Q: What does r2SCAN with HSE06 band edges give for O vacancy in Sr4Ta2O9 [P63/m] (site 12i at 0.08 0.35 0.6)?
A: The number of unpaired electrons per defect of charge +2 is 0.00, the number of unpaired electrons per defect of charge +1 is 1, the number of unpaired electrons per defect of charge 0 is 0.00, the number of unpaired electrons per defect of charge -1 is 1 and the number of unpaired electrons per defect of charge -2 is 0.00.

Task: estimate the r2SCAN+rVV10 with HSE06 band edges result for the hydrogen interstitial (Hᵢ) in orthorhombic GeSe₂ [Fdd2].
Answer: number of unpaired electrons per defect of charge +1 0.00, number of unpaired electrons per defect of charge 0 1 and number of unpaired electrons per defect of charge -1 0.00

Task: estimate the r2SCAN with HSE06 band edges result for a germanium vacancy (VGe) in stannite-type Cu₂ZnGeS₄.
Answer: number of unpaired electrons per defect of charge +2 0.00, number of unpaired electrons per defect of charge 0 0.00, number of unpaired electrons per defect of charge -1 1, number of unpaired electrons per defect of charge -2 2 and number of unpaired electrons per defect of charge -3 1

Q: What does r2SCAN with HSE06 band edges give for Se on Br's site in Pb2(BO3)Br [P321]?
A: The number of unpaired electrons per defect of charge +3 is 0.00, the number of unpaired electrons per defect of charge 0 is 1 and the number of unpaired electrons per defect of charge -1 is 0.00.

Task: estimate the r2SCAN with HSE06 band edges result for Se vacancy in RuSe2 [Pa-3].
Answer: number of unpaired electrons per defect of charge +2 0.00, number of unpaired electrons per defect of charge +1 1 and number of unpaired electrons per defect of charge 0 0.00

Q: What does r2SCAN with HSE06 band edges give for the tungsten interstitial (Wᵢ) in rhombohedral BaTiO₃ [R3m] (remark: further charges may be stable)?
A: The number of unpaired electrons per defect of charge +6 is 0.00, the number of unpaired electrons per defect of charge +5 is 1, the number of unpaired electrons per defect of charge +4 is 0.00 and the number of unpaired electrons per defect of charge +3 is 1.

Task: estimate the r2SCAN+rVV10 with HSE06 band edges result for a silicon dopant on a gallium site (SiGa) in monoclinic GaPoBr [P2₁/c].
Answer: number of unpaired electrons per defect of charge +1 0.00, number of unpaired electrons per defect of charge 0 1 and number of unpaired electrons per defect of charge -1 0.00

Task: estimate the r2SCAN+rVV10 with HSE06 band edges result for a selenium dopant on a chlorine site (SeCl) in hexagonal AcCl₃ [P6₃/m] (remark: further charges may be stable).
Answer: number of unpaired electrons per defect of charge +3 0.00, number of unpaired electrons per defect of charge +2 1, number of unpaired electrons per defect of charge +1 0.00, number of unpaired electrons per defect of charge 0 1 and number of unpaired electrons per defect of charge -1 0.00

Task: estimate the r2SCAN with HSE06 band edges result for a nitrogen vacancy (VN) in orthorhombic Mg₂InPN₄ [Pmn2₁] (site 4b at 0.21 0.82 0.1).
Answer: number of unpaired electrons per defect of charge +3 0.00, number of unpaired electrons per defect of charge +2 1, number of unpaired electrons per defect of charge +1 0.00, number of unpaired electrons per defect of charge 0 1 and number of unpaired electrons per defect of charge -1 0.00

Task: estimate the r2SCAN with HSE06 band edges result for a silver vacancy (VAg) in monoclinic Ag₂SO₃ [P2₁/c] (site 4e at 0.07 0.02 0.2) (remark: further charges may be stable).
Answer: number of unpaired electrons per defect of charge 0 1 and number of unpaired electrons per defect of charge -1 0.00

Q: What does r2SCAN with HSE06 band edges give for a carbon dopant on an oxygen site (CO) in palmierite-type Sr₃(PO₄)₂ (site 6c at 0 0 0.33) (remark: further charges may be stable)?
A: The number of unpaired electrons per defect of charge +4 is 0.00, the number of unpaired electrons per defect of charge +2 is 0.00, the number of unpaired electrons per defect of charge +1 is 1, the number of unpaired electrons per defect of charge 0 is 2, the number of unpaired electrons per defect of charge -1 is 1 and the number of unpaired electrons per defect of charge -2 is 0.00.

Task: estimate the r2SCAN+rVV10 with HSE06 band edges result for a selenium vacancy (VSe) in rhombohedral Ba₂SeS [R-3m] (remark: further charges may be stable).
Answer: number of unpaired electrons per defect of charge +2 0.00, number of unpaired electrons per defect of charge +1 1 and number of unpaired electrons per defect of charge 0 0.00

Q: What does r2SCAN with HSE06 band edges give for a calcium vacancy (VCa) in cubic Ca₂NF [Fd-3m]?
A: The number of unpaired electrons per defect of charge -1 is 1 and the number of unpaired electrons per defect of charge -2 is 0.00.

Q: What does r2SCAN with HSE06 band edges give for a tellurium dopant on an antimony site (TeSb) in orthorhombic CdSbS₂Cl [Pnma]?
A: The number of unpaired electrons per defect of charge +1 is 0.00, the number of unpaired electrons per defect of charge 0 is 1 and the number of unpaired electrons per defect of charge -1 is 0.00.

Q: What does r2SCAN with HSE06 band edges give for F on O's site in 2H-AgCoO2 [P63/mmc] (remark: further charges may be stable)?
A: The number of unpaired electrons per defect of charge +1 is 0.00 and the number of unpaired electrons per defect of charge 0 is 1.

Q: What does r2SCAN with HSE06 band edges give for a zinc interstitial (Znᵢ) in wurtzite ZnS (remark: further charges may be stable)?
A: The number of unpaired electrons per defect of charge +2 is 0.00, the number of unpaired electrons per defect of charge +1 is 1 and the number of unpaired electrons per defect of charge 0 is 0.00.

Task: estimate the r2SCAN with HSE06 band edges result for a manganese dopant on a lithium site (MnLi) in M-LiTa₃O₈ (remark: further charges may be stable).
Answer: number of unpaired electrons per defect of charge +5 1, number of unpaired electrons per defect of charge +4 2, number of unpaired electrons per defect of charge +3 3, number of unpaired electrons per defect of charge +2 4 and number of unpaired electrons per defect of charge +1 5

Q: What does r2SCAN with HSE06 band edges give for a carbon dopant on an oxygen site (CO) in β-BeO?
A: The number of unpaired electrons per defect of charge +4 is 0.00, the number of unpaired electrons per defect of charge +2 is 0.00, the number of unpaired electrons per defect of charge +1 is 3, the number of unpaired electrons per defect of charge 0 is 2, the number of unpaired electrons per defect of charge -1 is 1 and the number of unpaired electrons per defect of charge -2 is 0.00.

Task: estimate the r2SCAN with HSE06 band edges result for a calcium vacancy (VCa) in monoclinic Ca₄Al₂Si₂O₁₁ [C2] (site 2a at 0 0 0) (remark: further charges may be stable).
Answer: number of unpaired electrons per defect of charge -1 1 and number of unpaired electrons per defect of charge -2 0.00

Q: What does r2SCAN+rVV10 with HSE06 band edges give for a fluorine vacancy (VF) in triclinic BaSb₂F₁₂ [P-1] (site 2i at 0.46 0.78 0.09) (remark: further charges may be stable)?
A: The number of unpaired electrons per defect of charge +1 is 0.00, the number of unpaired electrons per defect of charge 0 is 1 and the number of unpaired electrons per defect of charge -1 is 0.00.

Q: What does r2SCAN+rVV10 with HSE06 band edges give for Y vacancy in CsYCdSe3 [Cmcm] (remark: further charges may be stable)?
A: The number of unpaired electrons per defect of charge +1 is 0.00, the number of unpaired electrons per defect of charge -1 is 0.00, the number of unpaired electrons per defect of charge -2 is 1 and the number of unpaired electrons per defect of charge -3 is 0.00.

Q: What does r2SCAN+rVV10 with HSE06 band edges give for an oxygen dopant on an arsenic site (OAs) in tetragonal MgCdGe₂As₄ [I-4]?
A: The number of unpaired electrons per defect of charge +1 is 0.00, the number of unpaired electrons per defect of charge 0 is 1 and the number of unpaired electrons per defect of charge -1 is 0.00.

Task: estimate the r2SCAN with HSE06 band edges result for W on As's site in CaAs2O6 [P-31m] (remark: further charges may be stable).
Answer: number of unpaired electrons per defect of charge +1 0.00 and number of unpaired electrons per defect of charge 0 1

Q: What does r2SCAN with HSE06 band edges give for an oxygen dopant on an arsenic site (OAs) in tetragonal MgAs₂ [I4₁22]?
A: The number of unpaired electrons per defect of charge +1 is 0.00, the number of unpaired electrons per defect of charge 0 is 1 and the number of unpaired electrons per defect of charge -1 is 0.00.

Task: estimate the r2SCAN with HSE06 band edges result for a nitrogen dopant on an oxygen site (NO) in orthorhombic In₂SnO₅ [Cmcm] (site 4c at 0 0.75 0.25).
Answer: number of unpaired electrons per defect of charge +1 2, number of unpaired electrons per defect of charge 0 1 and number of unpaired electrons per defect of charge -1 0.00

Task: estimate the r2SCAN+rVV10 with HSE06 band edges result for a phosphorus dopant on a nitrogen site (PN) in orthorhombic C₆H₄Ag₂N₈ [Pna2₁] (site 4a at 0.15 0.28 0.47).
Answer: number of unpaired electrons per defect of charge +1 1 and number of unpaired electrons per defect of charge 0 0.00

Q: What does r2SCAN with HSE06 band edges give for a tantalum dopant on a titanium site (TaTi) in rutile (TiO₂) (remark: further charges may be stable)?
A: The number of unpaired electrons per defect of charge +1 is 0.00 and the number of unpaired electrons per defect of charge 0 is 1.

Q: What does r2SCAN with HSE06 band edges give for a sulfur dopant on a chlorine site (SCl) in α-CuAlCl₄ (remark: further charges may be stable)?
A: The number of unpaired electrons per defect of charge 0 is 1 and the number of unpaired electrons per defect of charge -1 is 0.00.

Q: What does r2SCAN with HSE06 band edges give for an aluminum dopant on a tin site (AlSn) in triclinic In₄Sn₃O₁₂ [P1] (site 1a at 0.4 0.69 0.86)?
A: The number of unpaired electrons per defect of charge +3 is 0.00, the number of unpaired electrons per defect of charge +2 is 1, the number of unpaired electrons per defect of charge +1 is 0.00, the number of unpaired electrons per defect of charge 0 is 1 and the number of unpaired electrons per defect of charge -1 is 0.00.

Q: What does r2SCAN with HSE06 band edges give for the hydrogen interstitial (Hᵢ) in scheelite-type SrCrO₄?
A: The number of unpaired electrons per defect of charge +1 is 0.00 and the number of unpaired electrons per defect of charge 0 is 1.

Q: What does r2SCAN with HSE06 band edges give for an aluminum interstitial (Alᵢ) in tetragonal GaAlN₂ [I-42d] (remark: further charges may be stable)?
A: The number of unpaired electrons per defect of charge +3 is 0.00 and the number of unpaired electrons per defect of charge +2 is 1.

Task: estimate the r2SCAN with HSE06 band edges result for an oxygen vacancy (VO) in β-Li₃TaO₄ (site 8f at 0.2 0.12 0.37) (remark: further charges may be stable).
Answer: number of unpaired electrons per defect of charge +2 0.00, number of unpaired electrons per defect of charge +1 1, number of unpaired electrons per defect of charge 0 0.00, number of unpaired electrons per defect of charge -1 1 and number of unpaired electrons per defect of charge -2 0.00